Relaxed structures from a DFT study of CF2 adsorbed on fluorinated monoclinic ZrO2(001), with 7.5 bridging F per nm²

They can include metastable forms and reference structures, such as a clean host or a free molecule. Learned potentials proposed many of the starting structures, and made any amorphous part.

A slab (CF18O56Zr32), relaxed in r2SCAN+rVV10 with the first 28 atoms held:
107
Lattice="10.2553 0 0 0 10.4642 0 0 0 27" pbc="T T F"
F 4.083 1.177 5
F 9.21 1.177 5.001
F 4.082 6.41 5.001
F 9.21 6.41 5
O 4.286 3.775 5.25
O 9.414 3.775 5.249
O 4.287 9.007 5.25
O 9.413 9.007 5.25
F 1.43 0.992 5.605
F 6.557 0.99 5.606
F 1.429 6.222 5.605
F 6.558 6.223 5.606
Zr 3.063 4.962 6.159
Zr 8.192 4.962 6.159
Zr 3.063 10.194 6.159
Zr 8.191 10.194 6.16
Zr 0.015 2.413 6.381
Zr 5.142 2.413 6.381
Zr 0.015 7.645 6.381
Zr 5.143 7.645 6.382
O 1.687 3.578 6.772
O 6.816 3.578 6.772
O 1.687 8.81 6.772
O 6.815 8.811 6.773
O 3.662 1.249 7.48
O 8.789 1.249 7.48
O 3.662 6.481 7.479
O 8.79 6.48 7.48
O 4.072 3.918 7.791
O 9.2 3.918 7.791
O 4.07 9.15 7.797
O 9.201 9.153 7.8
O 0.889 1.602 8.29
O 6.023 1.596 8.27
O 0.89 6.835 8.282
O 6.023 6.829 8.27
Zr 2.494 2.804 8.7
Zr 7.622 2.796 8.7
Zr 2.489 8.038 8.709
Zr 7.622 8.032 8.702
Zr 4.769 0.228 9.129
Zr 9.9 0.226 9.149
Zr 4.762 5.465 9.13
Zr 9.892 5.455 9.127
O 1.283 4.241 9.493
O 6.407 4.234 9.494
O 1.293 9.483 9.506
O 6.421 9.482 9.487
O 3.196 1.335 10.095
O 8.323 1.333 10.108
O 3.193 6.569 10.088
O 8.33 6.561 10.079
O 3.645 3.888 10.374
O 8.779 3.872 10.374
O 3.66 9.126 10.398
O 8.784 9.112 10.394
O 0.418 0.953 11.028
O 5.577 0.984 10.961
O 0.431 6.189 10.989
O 5.567 6.217 10.961
Zr 2.085 4.979 11.341
Zr 7.215 4.997 11.325
Zr 7.215 10.222 11.34
Zr 2.107 10.23 11.375
Zr 4.332 2.406 11.757
Zr 9.462 2.423 11.791
Zr 4.359 7.659 11.771
Zr 9.508 7.652 11.767
O 6.019 8.801 12.15
O 0.834 3.576 12.18
O 5.927 3.648 12.193
O 0.878 8.819 12.181
O 2.758 1.311 12.715
O 2.76 6.541 12.684
O 7.921 6.542 12.673
O 7.874 1.292 12.763
O 8.327 3.997 12.938
O 3.187 3.97 12.972
O 3.239 9.228 13.021
O 8.369 9.218 12.991
O 5.14 1.633 13.61
O 0.016 6.916 13.727
O 5.144 6.875 13.668
O 10.2 1.679 13.798
Zr 6.744 2.839 14.039
Zr 1.713 2.77 14.09
Zr 6.856 7.946 14.055
Zr 1.737 8.032 14.085
Zr 8.891 0.211 14.337
Zr 3.767 5.496 14.309
Zr 8.94 5.463 14.306
Zr 3.838 0.278 14.438
F 0.387 4.291 14.821
F 5.501 4.407 14.775
F 5.463 9.336 14.753
F 0.314 9.529 14.79
O 7.659 6.569 15.226
O 2.553 6.672 15.246
O 2.508 1.417 15.258
O 7.484 1.227 15.424
F 8.059 3.877 15.405
F 2.842 3.991 15.451
F 7.966 9.159 15.459
F 2.771 9.251 15.5
C 6.428 1.864 16.034
F 5.305 0.899 16.177
F 6.716 2.141 17.299

A slab (CF18O56Zr32), relaxed in r2SCAN+rVV10 with the first 28 atoms held:
107
Lattice="10.2553 0 0 0 10.4642 0 0 0 27" pbc="T T F"
F 4.083 1.177 5
F 9.21 1.177 5.001
F 4.082 6.41 5.001
F 9.21 6.41 5
O 4.286 3.775 5.25
O 9.414 3.775 5.249
O 4.287 9.007 5.25
O 9.413 9.007 5.25
F 1.43 0.992 5.605
F 6.557 0.99 5.606
F 1.429 6.222 5.605
F 6.558 6.223 5.606
Zr 3.063 4.962 6.159
Zr 8.192 4.962 6.159
Zr 3.063 10.194 6.159
Zr 8.191 10.194 6.16
Zr 0.015 2.413 6.381
Zr 5.142 2.413 6.381
Zr 0.015 7.645 6.381
Zr 5.143 7.645 6.382
O 1.687 3.578 6.772
O 6.816 3.578 6.772
O 1.687 8.81 6.772
O 6.815 8.811 6.773
O 3.662 1.249 7.48
O 8.789 1.249 7.48
O 3.662 6.481 7.479
O 8.79 6.48 7.48
O 4.072 3.918 7.791
O 9.2 3.918 7.791
O 4.07 9.15 7.797
O 9.201 9.153 7.8
O 0.889 1.601 8.29
O 6.023 1.596 8.269
O 0.89 6.835 8.282
O 6.024 6.829 8.27
Zr 2.494 2.804 8.7
Zr 7.622 2.796 8.7
Zr 2.489 8.038 8.709
Zr 7.622 8.032 8.702
Zr 4.769 0.229 9.129
Zr 9.9 0.226 9.149
Zr 4.762 5.465 9.13
Zr 9.892 5.455 9.127
O 1.283 4.241 9.493
O 6.408 4.234 9.494
O 1.293 9.483 9.507
O 6.421 9.481 9.488
O 3.196 1.335 10.095
O 8.324 1.333 10.108
O 3.193 6.569 10.088
O 8.33 6.561 10.079
O 3.645 3.888 10.374
O 8.779 3.872 10.374
O 3.661 9.126 10.398
O 8.784 9.112 10.393
O 0.418 0.953 11.028
O 5.577 0.984 10.961
O 0.431 6.189 10.989
O 5.567 6.218 10.961
Zr 2.085 4.979 11.341
Zr 7.216 4.997 11.325
Zr 7.215 10.222 11.34
Zr 2.107 10.23 11.375
Zr 4.332 2.405 11.757
Zr 9.462 2.423 11.791
Zr 4.36 7.659 11.771
Zr 9.508 7.653 11.767
O 0.834 3.576 12.18
O 5.927 3.649 12.193
O 0.878 8.819 12.182
O 6.019 8.802 12.15
O 2.758 1.311 12.716
O 2.761 6.54 12.684
O 7.921 6.543 12.672
O 7.875 1.292 12.763
O 8.327 3.997 12.938
O 3.187 3.97 12.972
O 3.239 9.227 13.021
O 8.369 9.219 12.991
O 5.141 1.633 13.609
O 0.017 6.916 13.727
O 5.145 6.875 13.667
O 10.201 1.679 13.798
Zr 6.744 2.84 14.038
Zr 1.714 2.77 14.091
Zr 6.856 7.947 14.056
Zr 1.737 8.033 14.085
Zr 8.892 0.212 14.337
Zr 3.767 5.496 14.309
Zr 8.94 5.463 14.306
Zr 3.838 0.279 14.438
F 0.387 4.291 14.821
F 5.502 4.407 14.775
F 5.462 9.335 14.754
F 0.314 9.529 14.79
O 7.659 6.569 15.226
O 2.554 6.673 15.246
O 2.509 1.419 15.259
O 7.486 1.228 15.425
F 8.06 3.877 15.405
F 2.842 3.992 15.451
F 7.966 9.159 15.459
F 2.77 9.252 15.5
C 6.429 1.865 16.034
F 5.305 0.901 16.176
F 6.714 2.143 17.299
